With ωB97M-V//ωB97X-D3(BJ), we obtain for removal of one neutral chlorine atom from gaseous SnF$_2$Cl⁻ to leave SnF$_2$⁻ (remark: not checked against measurements) a fragmentation energy at 0 K of 4.62 eV.

With PBEsol + defect scattering theory, we obtain for a substitutional Nb impurity at the Si site (Nb$_{\mathrm{Si}}$) in tetragonal MoSi$_2$ (space group I4/mmm) (remark: not checked against measurements; only the initial slope, as a whole at.% may add far less; may not be converged with the cell's size) a Δρ$_0$,avg/c in the dilute limit of 30.0 μΩ cm per at.%.

Calculations on SrAs3 (space group C2/m) (r2SCAN structure, axes c < b < a) with r2SCAN with spin–orbit coupling + Boltzmann transport with a constant mean free path (remark: not checked against measurements; without dispersion, so weakly bound layers or chains may lie too far apart; its Fermi surface is small, so slight doping could change this greatly) yield a transverse orbital magnetoresistance ratio averaged over three axes for field times mean free path of 100 T nm of 6.9 %, a transverse orbital magnetoresistance ratio averaged over three axes for field times mean free path of 1000 T nm of 260 %, an orbital LMR at B × MFP = 100 T nm (mean of three axes) of 2.8 % and an orbital LMR at B × MFP = 1000 T nm (mean of three axes) of 28 %.

With ωB97M-V/SMD//B3LYP-D4 with no outer waters, we obtain for aqueous-phase [Cu(OH)(H2O)] (linear, singlet) an E(HOMO) of -8.976 eV, a LUMO energy level (E$_{LUMO}$, potentially a diffuse state) of 0.593 eV, a continuum solvation free energy ΔG$_{solv}$ of -108.3 kJ/mol and a net dipole moment of 9.76 D.

With DFT (r2SCAN), we obtain for an O atom (bonded to 1 In and 2 Ga; 3.10 Å from the defect) at an O vacancy (charge +2; the missing O was bonded to 1 In, 1 Ga and 1 Zn; nearest metals Zn at 2.3 Å, Zn at 2.8 Å, Ga at 3.0 Å, Ga at 3.0 Å and In at 3.2 Å) in amorphous InGaZnO$_4$ cooled from the melt at 3 K/ps (remark: such values missed their lab check; a learned potential made the glass) a C_Q (e²qQ/h) of ¹⁷O of 5.18 MHz and an asymmetry parameter η of the electric field gradient tensor of 0.34.

With PBEsol on HSE06 geometries, we obtain for a N–F defect pair (N$_{\mathrm{O}}$–F$_{\mathrm{O}}$) in zincite (ZnO) (charge +1, spin 1/2, about Cs symmetry, nucleus: Zn with 3 O at 1.95 to 1.97 Å and 1 N at 2.03 Å, 2.03 Å from the atom with the most spin, mean of 2 alike) (remark: the isotropic part lacks core polarization) an isotropic part of the zinc-67 hyperfine coupling of -0.93 MHz and a b(⁶⁷Zn) (hyperfine convention A∥ = a + 2b) of 7.32 MHz.

With DFT (r2SCAN), we obtain for Cl on C's site next to N on C's site in 4H-SiC (space group P63mc) (4H polytype, charge 0, on the C site with 4 Si at 1.88 to 1.90 Å) a C Bader charge averaged over 2 atoms located 3.4 Å from the center of the defect of -2.75 e, a q$_{Bader}$(C) for one atom 3.5 Å from the defect center of -2.72 e, a q$_{Bader}$(Si) for one atom 3.7 Å from the defect center of 2.18 e, a q$_{Bader}$(C) for one atom 3.9 Å from the defect center of -2.74 e, a q$_{Bader}$(Si) for one atom 3.9 Å from the defect center of 1.91 e and a q$_{Bader}$(C) for one atom 4.0 Å from the defect center of -2.79 e.

With r2SCAN with semicore states, we obtain for a Zn atom (bonded to 4 O at 1.90 to 2.10 Å) in amorphous Ga-Zn oxide (Ga:Zn = 5:1) (defect-free, quenched sample 1) (remark: such values missed their lab check; a learned potential made the glass) a C_Q(⁶⁷Zn) of 28.1 MHz.

Calculations on the gas-phase reaction ZnCl(OAc) → ZnCl + OAc with PBE0-D3(BJ) (remark: not checked against measurements) yield a bond dissociation enthalpy, ΔH_298 of 401.7 kJ/mol and a reaction entropy at 298 K and 1 bar of 166 J/(mol K).

Calculations on RbGa7 (space group R-3m) (r2SCAN structure) with r2SCAN with spin–orbit coupling + Boltzmann transport with a constant mean free path (remark: the same calculation in r2SCAN missed its lab check; so anisotropic that a polycrystal's value can lie far from the mean) yield an apparent carrier concentration from the magnitude of the mean Hall coefficient at 295 K of 0.113 ×10²² cm⁻³ and a Hall-effect mobility at 295 K per nm of carrier mean free path of 11.1 cm²/(V s).

Calculations on GaEt3 adsorbed on bare α-Al2O3(0001) (coverage 0.73 per nm², intact) with r2SCAN+rVV10 (remark: at best metastable, as a reacted form is lower in r2SCAN+rVV10) yield a distortion energy of the surface on adsorption of 0.85 eV, an adsorbate deformation energy of 1.70 eV, an interaction energy of adsorbate and substrate frozen in their adsorbed geometries of -4.77 eV and a change in nonlocal dispersion energy on adsorption of -0.68 eV.

With r2SCAN+rVV10//rev-vdW-DF2, we obtain for the reaction Ti(N(CH3)2)3(Cp)* → Ti(N(CH3)2)2(Cp)* + N(CH3)2* on N/Ti-terminated TiN(100) (remark: the same calculation in rev-vdW-DF2 missed its lab check) a forward barrier E$_a$,fwd, referenced to the adsorbed reactant of 0.82 eV and an E$_a$,app (from the gas-phase reactant) of -0.32 eV.

Calculations on H diffusion into the stepped Ru(10-15) surface (hydrogen coverage 1.0 nm⁻², from the most favorable site on the surface to the most favorable one at most 2.15 Å beneath it) with BEEF-vdW on rescaled rev-vdW-DF2 geometries yield an overall classical barrier height (ZPE excluded) of 1.24 eV.

Calculations on the band of the symmetric N-H stretch of weakly hydrogen-bonded NH2 bonded to Si (one mode per cell) at the reacting site after the step N-H* + SiMe2(NMe2)2 → N-SiMe2(NMe2)* + HNMe2 on β-phase Si$_3$N$_4$ (0001) surface with areal densities of 6.0 NH$_2$/nm² and 6.0 NH/nm² (cell covering 1.5 square nanometres) with r2SCAN+rVV10 (remark: the product may have lower forms) yield an average length of the stretching bonds of 1.013 Å, a bond-parallel Cartesian force constant k$_∥$ between the two bonded atoms of 41.1 eV/Å² and a hydrogen-bonded H···N separation of 2.29 Å.

Calculations on a surface O atom (bonded to 3 Hf, and to C of the adsorbate; 1.5 Å below the adsorbate-free surface's top heavy atom) beside intact adsorbed CO2 on hydroxylated (-111) face of monoclinic-phase HfO$_2$ bearing 2.3 terminal and 2.3 bridging OH groups per square nanometer (at a coverage of 0.76/nm²) with r2SCAN+rVV10 (remark: at best metastable, as a reacted form is lower) yield a shortest O–Hf bond of 2.23 Å, a longest O-Hf bond distance of 2.35 Å and an oxygen–carbon bond distance to the adsorbate of 1.37 Å.

With CCSD(T)//ωB97X-D3(BJ), we obtain for the gas-phase dissociative electron attachment e⁻ + PtOCl2 → PtOCl + Cl⁻ (remark: not checked against measurements; a ground state's spin is unsure) a reaction threshold energy from thermochemistry at 0 K of -1.56 eV.

With rev-vdW-DF2, we obtain for the surface reaction PH_ads → H_ads + P_ads on the Si termination of PtSi(011) (cell parameters b < a < c) a P-H bond length in the transition state (breaking bond) of 1.99 Å, a magnitude of the imaginary vibrational wavenumber at the saddle point, slab kept rigid of 764 cm^-1, a net atomic Bader charges summed over the adsorbate in the transition state of -0.83 e and a ΔE$_{ZPE}$‡ for the forward reaction of -0.08 eV.

Calculations on an O atom (neighbours Ga at 1.82 Å (which has 4 O), Ga at 1.83 Å (3 O), Zn at 2.19 Å (4 O); 1.87 Å from the defect) at an O vacancy holding one H (charge 0; as H on metal; the missing O was bonded to 1 Ga and 2 Zn; nearest metals Zn at 1.5 Å, Zn at 2.1 Å, Ga at 2.7 Å, Ga at 3.0 Å and Ga at 3.4 Å) in amorphous gallium zinc oxide with an atomic Ga:Zn ratio of 1:1 with LAK on r2SCAN geometries (remark: a learned potential made the glass; this form is never the stable one in HSE06) yield a N$_s$↑ − N$_s$↓ in the atom's PAW sphere of 0.005 electrons and a l = 1 projected spin population in the atom's PAW augmentation sphere of 0.066 electrons.

With r2SCAN+rVV10, we obtain for the reaction Si-CH3 + H2O → Si-OH + CH4 of one molecule with one Si-CH3 bond in organosilicate glass (SiCOH) with one methyl group to three Si (modelled as Si30C10O55H30) (at one 1.83 Å bond picked for a low transition state, with the attacked Si bonded to 3 O and 1 C, and the leaving C to 3 H and 1 Si at angles of 110°, 111° and 112° to the bond, at the transition state) (remark: the glass is a bond-switching model) an attacked-Si Bader charge of 3.20 e, a Bader charge of the leaving carbon of -0.68 e, a Bader charge on the O atom of the molecule of -1.38 e and a Bader charge of the transferred hydrogen of 0.51 e.

Calculations on an O atom (neighbours Ga at 1.85 Å (which has 4 O), Zn at 1.87 Å (3 O), Zn at 2.00 Å (5 O)) in amorphous 2:1:1 indium-gallium-zinc oxide (melt-quench model no. 2, without defects, 1 eV smearing, energy calibration from the experimental ZnO peak position) with LAK with a full core hole on r2SCAN geometries (remark: such values missed their lab check; a learned potential made the glass) yield an onset energy of the oxygen K-edge NEXAFS spectrum at the 0.25 Mb level of 531.58 eV, an absorption-weighted mean photon energy ⟨E⟩ at the O K edge from 528 to 548 eV of 538.46 eV, an O K-edge XAS peak position (1st of 4 peaks) of 533.7 eV, an energy position of oxygen K-edge XANES peak 2 of 4 of 535.2 eV, a photon energy at the 3rd of 4 O K-edge absorption maxima of 538.4 eV and an O K-edge XANES peak energy (peak 4 of 4) of 541.9 eV.

Calculations on the surface reaction Mo(NH)Br$_2$(ads) → Mo(HBr)NBr(ads) on Mo/N-terminated β-Mo$_2$N(001) with r2SCAN+rVV10//rev-vdW-DF2 (remark: the same calculation in rev-vdW-DF2 missed its lab check) yield a forward barrier E$_a$,fwd, referenced to the adsorbed reactant of 2.63 eV.

Calculations on Te on Ge's site at the extrinsic stacking fault on (111) in Ge (space group Fd-3m) (charge 0, relative to its site in the bulk) with HSE06 on r2SCAN geometries (VASP) (remark: not checked against measurements; the reference site may not be converged; a lower structure may be missing) yield an E$_{site}$ at d = 1.2 Å from the fault center (cubic layer) of -0.386 eV, a site energy ΔE in a hexagonal (ABA) stacking environment, 2.0 Å from the central plane of the planar defect of -0.180 eV and an E$_{site}$ at d = 5.3 Å from the fault center (cubic layer) of -0.381 eV.

With scalar-relativistic LDA, we obtain for a two-atom system of uncharged H and Si in free space (collision: head-on, energy: CM frame, electronic state: lowest found) (remark: not checked against measurements) a classical turning point at 1 eV of 1.023 Å, a classical turning point at 3 eV of 0.957 Å, a classical turning point at 10 eV of 0.817 Å, a classical turning point at 30 eV of 0.626 Å, a classical turning point at 100 eV of 0.3829 Å and a classical turning point at 300 eV of 0.2196 Å.

Calculations on gaseous Al(NEt2)3 (name: tris(diethylamido)aluminium) with r2SCAN-D4//ωB97X-D3(BJ) (remark: this method's mean absolute error is over its lab check's limit) yield a VIE of 6.87 eV.

With hybrid DFT (HSE06), we obtain for wurtzite Al$_{0.75}$Sc$_{0.25}$N with titanium substituted on 12.5% of cation sites and a compensating cation-vacancy concentration of 4.17% of cation sites (fully relaxed, single Al$_{28}$Sc$_{12}$Ti$_6$N$_{48}$ SQS, single domain) (remark: not checked against measurements; functionals disagree widely) a piezoelectric stress constant e33 of 3.87 C/m2.

Calculations on the N interstitial (N$_{\mathrm{i}}$) in Si-I with hybrid DFT (HSE06) (remark: a lower state may be missing; this method missed its lab check on levels) yield a ZPL (e⁻ capture at q = +1) of 0.64 eV.

With hybrid DFT (HSE06), we obtain for a substitutional Pb impurity at the Si site (Pb$_{\mathrm{Si}}$) in low quartz (SiO$_2$) a most positive thermodynamically stable charge state of 1 e and a q$_{min}$ (lowest stable charge state) of -2 e.

Calculations on the gas-phase dissociative ionization e⁻ + SiF(OMe) → Si(OMe)⁺ + F + 2 e⁻ with PBE0-D3(BJ)//ωB97X-D3(BJ) (remark: not checked against measurements) yield a reaction threshold energy from thermochemistry at 0 K of 12.65 eV.

With DFT (r2SCAN), we obtain for an Ag substitutional (Ag$_{\mathrm{Cu}}$) in cubic Cu (space group Fm-3m) (remark: not checked against measurements) an impurity formation energy of Ag with μ_Ag = E$_{bulk}$(Ag) of 0.56 eV.

With optB88-vdW//rev-vdW-DF2, we obtain for Al(N(CH3)2) adsorbed on Al-terminated θ-CuAl2(001) (remark: the same calculation in rev-vdW-DF2 missed its lab check) an energy of formation from Al(s), CH$_4$(g), NH$_3$(g) and H$_2$(g) of 0.80 eV.

Calculations on thermal ALD of IrAl on Al/Ir-terminated IrAl(110) from Ir(acac)(CO)2, then AlH(CH3)2 (doses: 10 Pa for 2 s then 100 Pa for 10 s, with 5 s purges, acac: acetylacetonate) with a mean-field microkinetic model on RPBE//rev-vdW-DF2 (worse than guessing on published processes) (remark: this model missed its lab check; growth from the precursor alone may be false; the model has no sink for the precursor's carbon, so any that stays limits growth; the cycles deposit an excess of the co-reactant's metal, with solid C favoured; the co-reactant alone keeps depositing its own metal) yield a net growth per cycle (GPC) of Al at 400 °C of 1.2 atoms/nm² and a net growth per cycle (GPC) of Ir at 400 °C of 0.00 atoms/nm².

With DFT (LDA), we obtain for a 0°-aligned MoS$_2$/MoS$_2$ bilayer (bottom layer AbA, top layer BcB) (out-of-plane pressure of 4 GPa, stacking labeled bottom to top, anions in uppercase) (remark: not checked against measurements) a theoretical VBM–CBM gap of 0.8 eV.